First-principles data

## In2Ga3N5 in Imm2
hybrid DFT (HSE06) results
formation energy: -0.2 eV per atom

## Ti2Ru3P2 in No. 160
RPA@r2SCAN results
formation energy: -0.7 eV per atom

## SnGeSi6 in No. 156
hybrid DFT (HSE06) results
formation energy: 0.1 eV per atom

## SmAg2In in No. 139
SevenNet-l3i5 (machine-learned potential) results
formation energy: -0.4 eV per atom

## Zn4SeTe3 in R3m
DFT (PBEsol) results
formation energy: -0.4 eV per atom

## InGa3N2As2 in No. 160
DFT (r2SCAN) results
formation energy: 0.0 eV per atom

## Ti2PtNiAl2 in P-6m2
LAK results
remark: doubtful: it includes the strain energy of another functional's geometry
formation energy: -0.7 eV per atom

## Au5AgGa in No. 123
hybrid DFT (HSE06) results
remark: doubtful: it includes the strain energy of another functional's geometry
formation energy: -0.1 eV per atom

## Cd3Zn2SeSTe3 in Cm
hybrid DFT (HSE06) results
formation energy: -0.7 eV per atom

## Ga3AlP3Sb in No. 38
DFT (PBEsol) results
formation energy: -0.3 eV per atom

## NbNO in C2/m
DFT (PBEsol) results
formation energy: -1.8 eV per atom

## LaYGaSi in No. 38
hybrid DFT (HSE06) results
formation energy: -0.8 eV per atom

## barium triselenide in No. 41
r2SCAN+D3(BJ) results
remark: doubtful: it includes the strain energy of another functional's geometry
formation energy: -1.2 eV per atom

## Zn2PbO4 in No. 65
rSCAN results
remark: doubtful: it includes the strain energy of another functional's geometry
formation energy: -1.4 eV per atom

## HfAg5 in No. 123
MACE-MPA-0 (machine-learned potential) results
formation energy: 0.0 eV per atom

## LaY4LiS8 in No. 82
DFT (r2SCAN) results
formation energy: -2.3 eV per atom

## CsKAgSb in No. 40
DFT (PBEsol) results
formation energy: -0.4 eV per atom

## LaNaOSe in No. 129
DFT (PBEsol) results
formation energy: -2.3 eV per atom

## Sc3Ti3W2Zn4 in No. 139
DFT-LDA results
remark: doubtful: it includes the strain energy of another functional's geometry
formation energy: -0.1 eV per atom

## In2GaSe3 in No. 12
DFT-LDA results
formation energy: -0.5 eV per atom

## Fe2NiGa inverse Heusler alloy
r2SCAN-L results
formation energy: -0.2 eV per atom

## Cs2TaOBrF4 in No. 107
DFT (r2SCAN) results
formation energy: -3.1 eV per atom

## CsTlBr2 in No. 166
r2SCAN+rVV10+SOC results
formation energy: -1.6 eV per atom

## AlNiP in No. 187
DFT-LDA results
formation energy: -0.4 eV per atom